Co2Pt in C2/m was studied in r²SCAN, where its mean Bader charge (Co) equals 0.28 e and its mean Bader charge (Pt) equals -0.56 e. Within r²SCAN, KZnBP2O8 in C2/c is found to have a mean Bader charge (K) of 0.90 e, a mean Bader charge (Zn) of 1.41 e, a mean Bader charge (B) of 2.47 e, a mean Bader charge (P) of 3.90 e and a mean Bader charge (O) of -1.57 e. Ba2Zn3Sn in Fmmm was studied in r²SCAN, where its mean Bader charge (Ba) equals 1.22 e, its mean Bader charge (Zn) equals -0.45 e and its mean Bader charge (Sn) equals -1.10 e. Li2PbOsCl8 in P-1 was studied in r2SCAN+rVV10, where its mean Bader charge (Li) equals 0.90 e, its mean Bader charge (Pb) equals 1.36 e, its mean Bader charge (Os) equals 1.52 e and its mean Bader charge (Cl) equals -0.59 e. Within r²SCAN, LiPrO2 in P21/c is found to have a mean Bader charge (Li) of 0.88 e, a mean Bader charge (Pr) of 2.13 e and a mean Bader charge (O) of -1.50 e. Li4SrIn8 in I4/mmm was studied in r²SCAN, where its mean Bader charge (Li) equals 0.85 e, its mean Bader charge (Sr) equals 1.33 e and its mean Bader charge (In) equals -0.59 e. Ti3VRh2 in Cmmm was studied in r²SCAN, where its mean Bader charge (Ti) equals 1.19 e, its mean Bader charge (V) equals -0.20 e and its mean Bader charge (Rh) equals -1.69 e. Ca2Zn4AlSi3 in P-4m2 was studied in r²SCAN, where its mean Bader charge (Ca) equals 1.39 e, its mean Bader charge (Zn) equals -0.30 e, its mean Bader charge (Al) equals 0.97 e and its mean Bader charge (Si) equals -0.85 e. VW6Mo5 in Immm was studied in r²SCAN, where its mean Bader charge (V) equals 0.83 e, its mean Bader charge (W) equals -0.17 e and its mean Bader charge (Mo) equals 0.04 e. In3UPu2Te6 in C2/m was studied in r2SCAN+rVV10, where its mean Bader charge (In) equals 0.55 e, its mean Bader charge (U) equals 1.67 e, its mean Bader charge (Pu) equals 1.54 e and its mean Bader charge (Te) equals -1.07 e. LiLa(CN2)2 in P21/m was studied in r²SCAN, where its mean Bader charge (Li) equals 0.89 e, its mean Bader charge (La) equals 2.18 e, its mean Bader charge (C) equals 1.72 e and its mean Bader charge (N) equals -1.63 e. Ba3Sr2Pt2 in C2/m was studied in r²SCAN, where its mean Bader charge (Ba) equals 0.84 e, its mean Bader charge (Sr) equals 0.89 e and its mean Bader charge (Pt) equals -2.15 e. SrYCuSe3 in Pnma was studied in r²SCAN, where its mean Bader charge (Sr) equals 1.54 e, its mean Bader charge (Y) equals 1.95 e, its mean Bader charge (Cu) equals 0.28 e and its mean Bader charge (Se) equals -1.26 e. KCuTiTeSeS in P21/m was studied in r²SCAN, where its mean Bader charge (K) equals 0.81 e, its mean Bader charge (Cu) equals 0.31 e, its mean Bader charge (Ti) equals 1.72 e, its mean Bader charge (Te) equals -0.79 e, its mean Bader charge (Se) equals -0.92 e and its mean Bader charge (S) equals -1.14 e. MgSb2O2(PO4)2 in P1 was studied in r²SCAN, where its mean Bader charge (Mg) equals 1.77 e, its mean Bader charge (Sb) equals 2.64 e, its mean Bader charge (P) equals 3.88 e and its mean Bader charge (O) equals -1.48 e. Within r2SCAN+rVV10, NiB12H12 in C2/c is found to have a mean Bader charge (Ni) of 1.01 e, a mean Bader charge (B) of 0.50 e and a mean Bader charge (H) of -0.58 e.